Computed values

Compound & Symmetry & Case & Method & Result \\
\hline
SmCoSb2 & P4/nmm & - & HSE06 & DOS within ~0.2 eV of EF 0.418 states/eV per atom; near-EF spin polarization 57.49 %; largest atomic spin magnetic moment 5.747 Bohr magnetons \\
Ta4W & - & (100) film, about 7 Å thick ({210} on the underlying cubic axes) & HISS & DOS within ~0.2 eV of EF 0.664 states/eV per atom \\